Computed values

Compound	Space group	Theory	Result
tetragonal titanium osmium silicide TiOs2Si2	I4/mmm	r2SCAN	density 11.51 g/cm3; E_coh per atom 6.53 eV/atom; DOS at the Fermi level 0.309 per eV per atom
MgIrPtSi2	P4/nmm	PBEsol	density 9.75 g/cm3; DOS at the Fermi level 0.33 per eV per atom
SrCaTi2O6	Pmc21	r2SCAN	density 4.57 g/cm3; energy relative to competing phases 13 meV per atom; E_coh per atom 6.47 eV/atom
RbNaTl2OBr2	Imm2	rev-vdW-DF2	density 5.05 g/cm3